HISS run on a regular As-As bond with added N near the interface of Al2O3 on As-terminated In0.5Ga0.5As(001), 1.2 Å into the In0.5Ga0.5As from interface 1, the upper As-terminated (001) face of In0.5Ga0.5As against Al2O3 (remark: one site in one model; a metastable level in HSE06; includes a wider rearrangement of the stack; the same calculation in HSE06 missed its lab check) finished: (+1/0) charge transition level above the VBM of In₀.₅Ga₀.₅As = 0.21 eV, (0/-1) charge transition level above the VBM of In₀.₅Ga₀.₅As = 0.46 eV